Calculated properties

At the binary-encounter-Bethe (BEB) theory on G0W0 levels//ωB97X-D3(BJ) level, gaseous BeBr2 (name: beryllium dibromide) (remark: not checked against measurements) shows a total ionisation cross section σ_ion for 100 eV electrons of 9.22 Å², a total ionisation cross section σ_ion for 200 eV electrons of 6.84 Å², a total ionisation cross section σ_ion for 500 eV electrons of 3.80 Å² and a total ionisation cross section σ_ion for 1000 eV electrons of 2.26 Å².

At the binary-encounter-Bethe (BEB) theory on G0W0 levels//ωB97X-D3(BJ) level, gaseous MnO(OH) (name: hydroxooxomanganese) (remark: not checked against measurements; spin-contaminated) shows a total ionisation cross section σ_ion for 100 eV electrons of 7.47 Å², a total ionisation cross section σ_ion for 200 eV electrons of 6.59 Å², a total ionisation cross section σ_ion for 500 eV electrons of 4.27 Å² and a total ionisation cross section σ_ion for 1000 eV electrons of 2.71 Å².

According to binary-encounter-Bethe (BEB) theory on G0W0 levels//ωB97X-D3(BJ), gaseous TaO(OMe)3 (name: trimethoxooxotantalum) (remark: not checked against measurements) has a total ionisation cross section σ_ion for 100 eV electrons of 20.3 Å², a total ionisation cross section σ_ion for 200 eV electrons of 16.8 Å², a total ionisation cross section σ_ion for 500 eV electrons of 10.2 Å² and a total ionisation cross section σ_ion for 1000 eV electrons of 6.29 Å².

According to binary-encounter-Bethe (BEB) theory on G0W0 levels//ωB97X-D3(BJ), gaseous SnCl3(OEt) (name: trichloro(ethoxo)tin) (remark: not checked against measurements) has a total ionisation cross section σ_ion for 100 eV electrons of 19.8 Å², a total ionisation cross section σ_ion for 200 eV electrons of 15.5 Å², a total ionisation cross section σ_ion for 500 eV electrons of 8.97 Å² and a total ionisation cross section σ_ion for 1000 eV electrons of 5.40 Å².